Crystal	Space group	Case	Method	Remark	Result	experimental value
Be+Hf co-substituted AlN in the zinc blende structure (cation site fractions: Be 25%, Hf 25%)	-	zero stress, one Al24Be12Hf12N48 special quasirandom structure (SQS)	DFT-PBEsol	not checked against measurements	unit-cell dimension a 4.427 Å	-
Si-O bond breaking by H2O in the water-solvated SiF3-OSiH3 cluster model of SiO2	-	no explicit water beyond the model, etchant concentration 1 mol·L⁻¹, associative mechanism	ωB97M-V/C-PCM//B3LYP-D4	this method missed its lab check	activation free energy at 25 °C (largest rise from the reactants or any earlier minimum) 112.8 kJ/mol; log₁₀(k_TST/s⁻¹) per bond (pure H₂O, 25 °C) -7.0	-
the aqueous cleavage of the Y-O bond of YF2(H2O)-OY(OH)2(H2O) (a cluster model of Y2O3) by HF	-	3 further explicit waters, etchant at 1 mol/L, a path on which the metal first binds the new group	ωB97M-V/C-PCM//B3LYP-D4	this method missed its lab check; includes the metal's uptake of water; the metal may hold too few waters; forms with a further bridge, which can be much lower, were left out	ΔG(INT) relative to isolated reactants (bond unbroken, new metal-bound group other than H₂O, T = 25 °C) -181.9 kJ/mol; Gibbs free energy of TS2 (Y–O bond cleavage) relative to the separated reactants at 25 °C -151.3 kJ/mol; Gibbs free energy change from the separated reactants to the product complex at 25 °C -125.4 kJ/mol	-
amorphous mixed oxide of indium, gallium and zinc in the atomic proportions 3:1:1	-	14 Ga atoms, sample 5, generated by quenching, no defect introduced	r2SCAN with semicore states	such values missed their lab check; a learned potential made the glass	absolute gallium-71 quadrupolar coupling C_Q averaged over all gallium atoms 17.8 MHz; average magnitude of C_Q(⁷¹Ga) for the 9 Ga atoms bonded to 4 O 20.5 MHz; average magnitude of C_Q(⁷¹Ga) for the 4 Ga atoms bonded to 5 O 14.1 MHz	-
carbon (C)	Fd-3m	Mg_C, total spin moment of 2 μB in the 0 charge state and 1 μB in the -1 charge state	HISS	such values missed their lab check	vertical emission energy for radiative electron capture at charge state 0 3.44 eV; vertical optical transition energy for electron ionization at q = -1 3.82 eV; vertical PL energy, valence band hole captured by the defect at q = -1 2.20 eV; E_opt (vertical), hole photoionization to the valence band from charge 0 2.58 eV	-
amorphous Ga2O3	-	Ga atom (bonded to 4 O at 1.82 to 1.89 Å), defect-free, quenched sample 6	LAK on r2SCAN geometries	such values missed their lab check; a learned potential made the glass	C_Q (e²qQ/h) of ⁷¹Ga 14.7 MHz	-
reaction Cu(dmap)2* + H* → Cu(dmap)* + Hdmap* on Al-terminated θ-CuAl2(001) precovered with 16.4 H per nm²	-	1.83 nm² cell, Hdmap: 1-dimethylamino-2-propanol, dmap: 1-dimethylamino-2-propoxide	r2SCAN+rVV10//rev-vdW-DF2	the same calculation in rev-vdW-DF2 missed its lab check on clean surfaces' barriers; the barrier may be far too high, as the path may not begin at the reactant's lowest pose; the surface itself rearranges; the layer rearranges into a higher form than its reference, and a lower one may exist; may include a further rebuilding of the surface; the clean surface was searched harder than the layer; the clean surface's cell may differ in width; the clean surface's value is doubtful	ΔΔE_TS (covered − clean, each vs. gas phase) 2.75 eV	-
zinc-blende gallium monoarsenide	F-43m	S_As–V_Ga pair, charge 0, spin 1, about Cs symmetry, nucleus: As with 4 Ga at 2.45 to 2.47 Å, 4.07 Å from the atom with the most spin, mean of 2 alike	PBEsol on HSE06 geometries	the ground state is unsure	⁷⁵As NQCC 6.97 MHz; ∫(ρ↑ − ρ↓) dV over the atom's Voronoi cell 0.040 electrons	-
corundum (aluminum(III) oxide)	-	Cl_O–Ge_Al pair, charge -1, spin 1/2, about C1 symmetry, nucleus: Cl with 3 Al at 2.12 to 2.22 Å and 1 Ge at 2.65 Å, part of the defect, 2.65 Å from the atom with the most spin	PBEsol on HSE06 geometries	-	∫(ρ↑ − ρ↓) dV over the atom's Voronoi cell 0.062 electrons	-
zinc-blende GaP	F-43m	Mg on Ga's site next to O on P's site, charge -1, Cs symmetry, local vibrational mode: the 3rd highest of 3, in a phonon gap	DFT-r2SCAN	-	fraction of the mode's kinetic energy localized on the defect's Mg atom 0.20; greater of the fractional contributions to the mode kinetic energy from the 2 Ga neighbours 1.94 Å away from the O of the defect 0.10; lower of the kinetic energy distribution (KED) fractions for the 2 gallium atoms 1.94 Å from the defect's oxygen 0.10; greater of the fractional contributions to the mode kinetic energy from the 2 P neighbours 2.55 Å away from the Mg of the defect 0.10; lower of the kinetic energy distribution (KED) fractions for the 2 phosphorus atoms 2.55 Å from the defect's magnesium 0.10; fraction of the mode's kinetic energy localized on the defect's O atom 0.05	-
interstitial H in amorphous In-Sn-Zn oxide (In:Sn:Zn = 1:1:1)	-	charge -1, with H bonded to Zn at 1.64 Å, In at 1.85 Å, and 2.83 Å from the nearest O	DFT-r2SCAN	a learned potential made the glass; this method's wavenumbers just missed their lab check	highest hydrogen mode frequency, harmonic 1687 cm^-1; H Bader charge -0.42 e	-
the reaction Al(Cp)* → Al* + (Cp)* on Al/Ru-terminated RuAl(110)	-	-	RPBE//rev-vdW-DF2	this method puts whole depositions too far uphill; an adsorbate's ring lies on the surface, and has nearly left its metal	energy change of the surface reaction, each species adsorbed on its own -0.36 eV	-
polar orthorhombic hafnium(IV) oxide	Pca21	Sr_Hf–V_O pair, charge +1, spin 1/2, on the O site with 3 Hf at a mean 2.10 Å, about C1 symmetry, nucleus: O with 3 Hf at 2.10 to 2.19 Å and 1 O at 2.19 Å, 2.19 Å from the atom with the most spin	DFT-HSE06	this charge is never the stable one; the electron may be partly the host's own	¹⁷O principal hyperfine coupling constant (smallest in magnitude) 10.2 MHz; principal component of A(¹⁷O) with the second-largest magnitude 10.7 MHz; ¹⁷O A-tensor eigenvalue of largest magnitude -207 MHz; core spin-polarisation contribution to A_iso(¹⁷O) 62.2 MHz	-
GaF3(01-12) at its fivefold site	-	ligand transfer F* + HI → I* + HF, which hands I to a top Ga atom (originally bonded to 5 F), 2.01 nm² cell	rev-vdW-DF2//r2SCAN+rVV10	not checked against measurements	pre-reaction adsorption energy, negative for a bound state -0.83 eV; reaction energy to the adsorbed products, referenced to the separated reactants, excluding desorption -0.17 eV; ΔE_r between separated reactants and separated products, surface in its lowest-lying structure found -0.40 eV	-
zinc-blende CdTe	F-43m	Cr on Cd's site, net spin 3 μB at charge +1 and 4 μB at charge 0	HSE06 + one-dimensional multiphonon theory	from an extrapolated curve; such values missed their lab check badly, and real capture can be far faster	direct MPE hole capture cross section at 300 K (initial charge 0) 7.2e-15 cm²; direct MPE hole capture cross section at 150 K (initial charge 0) 4.5e-15 cm²; direct MPE hole capture cross section at 450 K (initial charge 0) 7.3e-15 cm²; hole capture coefficient C_p at 300 K by direct multiphonon capture, initial charge state 0 9.5e-08 cm³/s; thermal activation energy of σ_p near 300 K, hole capture by the defect in charge state 0 0.01 eV	-
interstitial-type O defect near the boundary of non-crystalline HfO2 on non-crystalline InGaZn4O7	-	0.5 Å into the amorphous InGaZn4O7 from interface 1, bonded to 1 Ga + 1 In + 2 Zn at charge 0, bonded to 1 Ga + 1 In + 2 Zn at charge -2	DFT-HSE06	one site in one model; a metastable level; the glass itself may hold the carrier; includes a wider rearrangement of the stack; the defect moves or rebonds away from this site; this method missed its lab check; includes rebonding	mass-weighted distortion ΔQ (0/-1) 6.5 amu^½ Å	-
bixbyite Y2O3(111) hydroxylated to 3.1 bridging OH groups per nm²	-	loss peak (mostly the O-H stretch of OH bonded to three Y) in the infrared difference spectrum (after less before, reacting groups only, field normal to the surface, 20 cm-1 line width) of the step O-H* + MoO2Cl2 → O-MoO2Cl* + HCl, cell covering 1.9 square nanometres	r2SCAN+rVV10	not checked against measurements; the product may have lower forms	lost infrared intensity, normalised to one cell and quoted for a single line of matching height 11 km/mol	-
monoclinic zirconium(IV) oxide	P21/c	Ca_Zr–N_O pair, q = +1, 3-coordinate O site, point group C1	DFT-r2SCAN	-	bond length r(N–O) in the defect centre 1.255 Å; net μ_spin 2 μB	-
titanium(III) nitride (TiN)	Fm-3m	(223) facet, unreconstructed, vicinal to Ti-terminated (111), lowest-energy step-edge termination (PBEsol, midway chemical potentials), least-coordinated atom N with 3 neighbours, 1.3 excess N atoms per period relative to bulk and terraces	LDA on rescaled PBEsol geometries	not checked against measurements	work function Φ 4.53 eV	TiN (Fm-3m): work function 3.74 eV (approximate value)
the gas-phase reaction Cu(tfac) → Cu + tfac	-	tfac: trifluoroacetylacetonato	CCSD(T)//PBE0-D3(BJ)	not checked against measurements; the program warned about an electronic state	bond dissociation enthalpy, ΔH_298 366.4 kJ/mol	-
bare Ir(100) following bromine adsorption, 13.6 × 10¹⁴ cm⁻² Br added	-	removal of one surface atom as IrBr3(g), simulation cell with a 1.18 nm² cross-section parallel to the surface	r2SCAN+rVV10	not checked against measurements; a rebuilt layer, which a real surface needn't reach; an upper bound	removal energy at the easiest site found, with any ligands taken from the surface 3.32 eV	-
unbroken Si–O bond near the interface of nitrided SiO2 on (001) silicon	-	0.9 Å into the amorphous SiO2 from interface 1, total charge 0, reaction: among the atoms of Si-O + H2O, a step that breaks O-H and forms Si-O and O-H	RPBE	one path at one site in one model; a more direct path may be much lower; a higher saddle may be missing; not checked against measurements	reverse energy barrier 0.46 eV	-
titanium (Ti)	P63/mmc	Cl_i, HCl/H2 atmosphere at 1 bar per gas, in the absence of compound formation	PBEsol on rescaled r2SCAN geometries	not checked against measurements	log₁₀ c_eq (dissolved Cl atoms per host atom, T = 100 °C) -8.5; log₁₀ c_eq (dissolved Cl atoms per host atom, T = 400 °C) -7.1; log₁₀ c_eq (dissolved Cl atoms per host atom, T = 800 °C) -6.4	-
gas-phase dissociation AlCl2(hmds)⁻ → AlCl2 + hmds⁻	-	hmds: bis(trimethylsilyl)amido	ωB97M-V//ωB97X-D3(BJ)	not checked against measurements	reaction energy for dissociation at 0 K 3.05 eV	-